First-principles data

PET-OMat-S (machine-learned potential) gives Cu2OSe (space group C2, monoclinic) a frequency of the lowest Γ-point optical mode (negative values denote imaginary frequencies) of 127.0 cm-1.

PET-OMAD-S+D3(BJ) (machine-learned potential) gives trigonal tellurium (space group P3_121, trigonal) (biaxially strained by +2.4% in the (0001) plane) (remark: doubtful: it relaxed to a cell whose proportions differ from the given one's by over 8%) a frequency of the lowest Γ-point optical mode (negative values denote imaginary frequencies) of 60.11 cm-1.

GGA-PBEsol gives a nanosheet of titanium disulfide (lattice fixed to that of SnS2) (remark: doubtful) a frequency of the lowest Γ-point optical mode (negative values denote imaginary frequencies) of -54.77 cm-1.

MACE-MPA-0 (machine-learned potential) predicts that ScZnTlC2 (space group P-4m2, tetragonal) has a frequency of the lowest Γ-point optical mode (negative values denote imaginary frequencies) of -58.97 cm-1.

CHGNet 0.3.0 (machine-learned potential) predicts that SiGe (space group P2_1/m, monoclinic) has a frequency of the lowest Γ-point optical mode (negative values denote imaginary frequencies) of 40.28 cm-1.

MACE-MPA-0 (machine-learned potential) gives CGeSi10 (space group Cm, monoclinic) a frequency of the lowest Γ-point optical mode (negative values denote imaginary frequencies) of 82.16 cm-1.

GGA-PBE predicts that fluorite MgF2 (space group Fm-3m) has a frequency of the lowest Γ-point optical mode (negative values denote imaginary frequencies) of 234.4 cm-1 and a relative permittivity εr (electronic contribution, averaged over directions) of 2.097. In experiments on MgF2 (rutile, P42/mnm), the electronic permittivity is 1.9.

GGA-PBEsol predicts that Ir4Mn3Al (space group Im-3m, cubic) has a frequency of the lowest Γ-point optical mode (negative values denote imaginary frequencies) of 101.2 cm-1.

Stillinger-Weber (force field) gives Zn3Se2Te (space group Imm2) a frequency of the lowest Γ-point optical mode (negative values denote imaginary frequencies) of 89.89 cm-1.

MACE-MPA-0 (machine-learned potential) predicts that CuMg4As3 (space group P-6m2, hexagonal) has a frequency of the lowest Γ-point optical mode (negative values denote imaginary frequencies) of -147.9 cm-1.

CHGNet 0.3.0+D3(BJ) (machine-learned potential) gives BiSbTe3 (space group R3m, rhombohedral) (biaxially strained by -1.5% in the (0001) plane) a frequency of the lowest Γ-point optical mode (negative values denote imaginary frequencies) of 20.76 cm-1.

r²SCAN predicts that CuAu-ordered Ga2SbAs (space group P-4m2) (+1.6% biaxial strain in the (100) plane) has a frequency of the lowest Γ-point optical mode (negative values denote imaginary frequencies) of 74.59 cm-1.

MACE-MPA-0 (machine-learned potential) gives Sc2GaAlN4 (space group P3m1, trigonal) a frequency of the lowest Γ-point optical mode (negative values denote imaginary frequencies) of 51.25 cm-1.

GGA-PBEsol gives InGaPSb (space group P3m1) (at 1.5 GPa) a frequency of the lowest Γ-point optical mode (negative values denote imaginary frequencies) of 36.92 cm-1.

rev-vdW-DF2 predicts that a nanosheet of arsenic has a frequency of the lowest Γ-point optical mode (negative values denote imaginary frequencies) of 236.0 cm-1.

r²SCAN predicts that ThOs2B2 (space group Fddd, orthorhombic) (biaxially strained by +0.5% in the (010) plane) has a frequency of the lowest Γ-point optical mode (negative values denote imaginary frequencies) of 60.17 cm-1.

PBE+D3(BJ) predicts that SrAu2 (space group P6/mmm, hexagonal) (biaxially strained by -1.5% in the (0001) plane) has a frequency of the lowest Γ-point optical mode (negative values denote imaginary frequencies) of 46.52 cm-1.

MACE-MPA-0 (machine-learned potential) gives In2AlGaSbAs3 (space group R3m, rhombohedral) a frequency of the lowest Γ-point optical mode (negative values denote imaginary frequencies) of 34.75 cm-1.

GFN1-xTB (tight binding) gives Al2PAs (space group Pmn2_1, orthorhombic) a frequency of the lowest Γ-point optical mode (negative values denote imaginary frequencies) of 63.46 cm-1.

PBE+D3(BJ) gives MgZn2HgSe4 (space group Pmm2) a frequency of the lowest Γ-point optical mode (negative values denote imaginary frequencies) of 19.52 cm-1.

DFT-LDA predicts that tetragonal zirconia (at p = 6 GPa) has a frequency of the lowest Γ-point optical mode (negative values denote imaginary frequencies) of 153.2 cm-1, a relative permittivity εr (electronic contribution, averaged over directions) of 5.629, an isotropically averaged refractive index n(λ → ∞) of 2.373 and a birefringence n∥ − n⊥ relative to the optic axis of -0.086. Experiment gives ZrO2 (baddeleyite, P21/c) at ambient pressure a size of the birefringence of 0.07 (greatest minus least index). Experiment gives ZrO2 (tetragonal, P42/nmc) a refractive index of 2.05 (film, visible region, approximate). Experiment gives ZrO2 (tetragonal, P42/nmc) at ambient pressure an electronic permittivity of 4.9 (orientation average).

r²SCAN predicts that NbP (space group I41md) has a frequency of the lowest Γ-point optical mode (negative values denote imaginary frequencies) of 180.3 cm-1.

AM05 predicts that L10 PtNi (at p = 4 GPa) has a frequency of the lowest Γ-point optical mode (negative values denote imaginary frequencies) of 190.2 cm-1.

PBE+D3(BJ) gives indium sulfide (space group R-3m, rhombohedral) (biaxially strained by +1.5% in the (0001) plane, cell otherwise fixed) a frequency of the lowest Γ-point optical mode (negative values denote imaginary frequencies) of -94.24 cm-1.